{"formula": "reaction NH3* + O* → NH2* + OH* on Ir(111) precovered with 6.8 CN per nm²", "case": "1.03 nm² cell", "xc": "RPBE//rev-vdW-DF2", "remark": "the layer rearranges into a higher form than its reference, and a lower one may exist; the search may have missed a lower arrangement of the layer", "activation barrier from the separately adsorbed reactants [eV]": 1.60, "reverse activation barrier from the separately adsorbed products [eV]": 0.46, "energy of the transition state less that on the clean surface, both relative to the gas [eV]": 0.35}
{"formula": "step H2O* + Cl* -> HCl* + OH* over Al-terminated D0₂₃ ZrAl3(110)", "xc": "rev-vdW-DF2", "remark": "this method missed its lab check", "activation barrier from the separately adsorbed reactants [eV]": 0.74}
{"formula": "the reaction Rh(acac)(CO)2* + H* → Rh(CO)2* + Hacac* on Rh(211) precovered with 11.2 H per nm²", "case": "1.78 nm² cell, Hacac: acetylacetone (enol), acac: acetylacetonate", "xc": "optB88-vdW//rev-vdW-DF2", "remark": "the same calculation in rev-vdW-DF2 missed its lab check on clean surfaces' barriers; the barrier may be too low, as DFT didn't follow the whole path; DFT didn't follow the whole path", "activation barrier from the separately adsorbed reactants [eV]": 0.41}
{"formula": "reaction Ni(tmeda)Cl* + AlH(CH3)2Cl* → Ni(tmeda)(CH3)Cl* + AlH(CH3)Cl* on Al-terminated Ni2Al3(10-11)", "case": "tmeda: tetramethylethylenediamine", "xc": "optB88-vdW//rev-vdW-DF2", "remark": "the same calculation in rev-vdW-DF2 missed its lab check; the barrier may be far too high, as the path may not begin at the reactant's lowest pose", "activation barrier from the separately adsorbed reactants [eV]": 1.91}